Calculated properties

Formula  Space group  Method  Remark  Result  experiment
Ba2Ag3Zn2  Cmcm  r2SCAN meta-GGA  -  Re ε_r at 633 nm wavelength -10; absorptive part ε_2 of the complex permittivity for 633 nm light 13  -
LaY4Se6  Cmcm  r2SCAN+rVV10  -  N_5d(E_F) of La in states/(eV·La atom) 0.25; N_4f(E_F) of La in states/(eV·La atom) 0.12; N_4d(E_F) of Y in states/(eV·Y atom) 0.68; N_4p(E_F) of Se in states/(eV·Se atom) 0.056  -
BaV2F8  C2/m  r2SCAN+U  -  mean Ba Bader volume 22.5 Å³; mean V Bader volume 7.9 Å³; mean F Bader volume 13.8 Å³  -
AgCd2GaSe4  Pm  r2SCAN+rVV10  -  Ag 4d electron count per atom (filled states) 9.8; silver 4d band centre (filled states only, Fermi level at zero) -3.67 eV; Cd 4d electron count per atom (filled states) 10; cadmium 4d band centre (filled states only, Fermi level at zero) -9.07 eV; Ga 4s electron count per atom (filled states) 1.1; gallium 4s band centre (filled states only, Fermi level at zero) -8.32 eV  -
Cs4Sc3NpSe8  R-3m  r2SCAN+rVV10  -  magnetization M 0.2 μB/atom  -
VWIrPt  Pmmm  r2SCAN meta-GGA  -  compression modulus 314 GPa  -
Ca3Ir4Ge13  Pm-3n  r2SCAN meta-GGA  -  compression modulus 108 GPa  -
Hf3CuAu2Al3  P-62m  r2SCAN meta-GGA  -  Re ε_r at 633 nm wavelength 4.8; absorptive part ε_2 of the complex permittivity for 633 nm light 23  -
MnCoSn4  I4/m  r2SCAN meta-GGA  metallic, and in good metals electrons carry most of the heat  bulk modulus divided by modulus of rigidity 1.83; v_l 3.99 km s⁻¹; transverse acoustic velocity 2.24 km s⁻¹; mean sound speed 2.50 km s⁻¹; θ_Debye 273 K; minimum lattice thermal conductivity κ_min 0.64 W m⁻¹ K⁻¹  -
SrZnBiH  P3m1  r2SCAN shifted to the HSE06 gap with spin–orbit coupling  -  refractive index perpendicular to the c axis at 589 nm 4.06; refractive index n_c at 589 nm 3.44  -
Hf2IrPd  Cmcm  r2SCAN meta-GGA  -  Re ε_r at 633 nm wavelength 0.77; absorptive part ε_2 of the complex permittivity for 633 nm light 19  -
V12Ga3P  Pmmm  r2SCAN meta-GGA  -  mean V Bader volume 11.9 Å³; mean Ga Bader volume 17.3 Å³; mean P Bader volume 17.7 Å³  -
Cs2KU2O7  Cmcm  r2SCAN+U  -  mean Cs Bader volume 34.0 Å³; mean K Bader volume 18.3 Å³; mean U Bader volume 14.8 Å³; mean O Bader volume 15.5 Å³  -
KBa4Sb3O  I4/mcm  r2SCAN+rVV10  -  hole effective mass in the ab plane 2.4 mₑ; hole mass parallel to the c-axis 10 mₑ  -
CaP3O9  C2221  r2SCAN meta-GGA  -  energy above the ground-state hull 89 meV/atom; energy of cohesion 5.29 eV atom⁻¹; density ρ 2.64 g/cm3  -
Mo4ZnGeC2  P-6m2  r2SCAN meta-GGA  -  mean imaginary part of the interband dielectric function from 800 to 2500 nm 35  -
SrCaAl4  F-43m  r2SCAN meta-GGA  -  unscreened plasma frequency 5.63 eV; root-mean-square Fermi velocity 7.96 ×10⁵ m/s; interconnect figure of merit ρλ 12.7 ×10⁻¹⁶ Ω m²  -
MnPd9Sn2  P4/mmm  r2SCAN meta-GGA  metallic, and in good metals electrons carry most of the heat  bulk modulus divided by modulus of rigidity 3.26; v_l 4.57 km s⁻¹; transverse acoustic velocity 2.13 km s⁻¹; mean sound speed 2.40 km s⁻¹; θ_Debye 286 K; minimum lattice thermal conductivity κ_min 0.79 W m⁻¹ K⁻¹  -
Ba2PbNpO6  C2/m  HSE06 hybrid DFT  -  theoretical minimum direct band gap 2.98 eV  -
WPd12Zn3  P4/mmm  r2SCAN meta-GGA  -  E_f -0.3 eV atom⁻¹  -
SrPd8Cu4  I4/mmm  r2SCAN meta-GGA  -  absorption cross section per unit volume of a small sphere in water from 400 to 700 nm 17 μm²/μm³; absorption cross section per unit volume of a small sphere in water from 700 to 1350 nm 5.5 μm²/μm³  -
Sc5InGa6  Immm  r2SCAN meta-GGA  -  cell volume per atom 19 A^3/atom  -
Mg2AuAl3  P63/mmc  r2SCAN meta-GGA  -  compression modulus 87 GPa  -
Cs2Sn2Se3  P-1  r2SCAN+rVV10 shifted to the HSE06 gap  -  static refractive index n(0) 2.54; ion-clamped dielectric constant 6.48; n(589 nm) 3.13; optical birefringence (λ → ∞) 0.412; birefringence at 589 nm 0.985; direct absorption edge (α = 1 μm⁻¹) 1.91 eV  -
Pb2SiO4  P-1  r2SCAN shifted to the HSE06 gap  -  static refractive index n(0) 2.09; ion-clamped dielectric constant 4.36; n(589 nm) 2.16; optical birefringence (λ → ∞) 0.036; birefringence at 589 nm 0.039; Abbe no. 21  Pb2SiO4 (amorphous): refractive index = 2.096 (at 589 nm)
LaCoIr2Al4  R-3m  r2SCAN meta-GGA  -  La 5d electron count per atom (filled states) 2.2; lanthanum 5d band centre (filled states only, Fermi level at zero) -1.74 eV; La 4f electron count per atom (filled states) 0.1; lanthanum 4f band centre (filled states only, Fermi level at zero) -1.41 eV; Co 3d electron count per atom (filled states) 8.1; cobalt 3d band centre (filled states only, Fermi level at zero) -1.73 eV  -
RhPt5  P4/mmm  r2SCAN meta-GGA  metallic, and in good metals electrons carry most of the heat  electronic thermal conductivity κ_e at 300 K estimated using the Wiedemann-Franz law 53 W m⁻¹ K⁻¹; bulk modulus divided by modulus of rigidity 3.46; v_l 4.28 km s⁻¹; transverse acoustic velocity 1.96 km s⁻¹; mean sound speed 2.20 km s⁻¹; θ_Debye 266 K; minimum lattice thermal conductivity κ_min 0.75 W m⁻¹ K⁻¹  -
LiGdUF8  I-4  r2SCAN+U  -  theoretical energy band gap 1.9 eV  -
La4Ir2Pd  C2/m  r2SCAN meta-GGA  metallic, and in good metals electrons carry most of the heat  bulk modulus divided by modulus of rigidity 3.15; v_l 3.02 km s⁻¹; transverse acoustic velocity 1.42 km s⁻¹; mean sound speed 1.60 km s⁻¹; θ_Debye 154 K; minimum lattice thermal conductivity κ_min 0.34 W m⁻¹ K⁻¹  -
CsSbO(OH)4  P-1  r2SCAN meta-GGA  -  C11 33.2 GPa; C12 18.8 GPa; C13 17.4 GPa; C22 47.4 GPa; C23 23.3 GPa; C33 62.7 GPa  -
Li2Cu2IrO6  C2/m  r2SCAN meta-GGA  -  size of the spin moment per copper atom with spin-orbit interaction included 0.60 μB; size of the spin moment per iridium atom with spin-orbit interaction included 0.91 μB  -
akatoreite (Mn9Al2Si8O24(OH)8)  -  r2SCAN+U  -  m*_DOS (electrons) 0.36 mₑ; electron effective density of states (Nc) at 300 K 5.4e+18 per cm³; energy offset of the next same-spin conduction band 1.17 eV; spin splitting between the conduction band edges 0.03 eV; effective mass (holes) 37 mₑ; density of states effective mass of holes 8.5 mₑ  -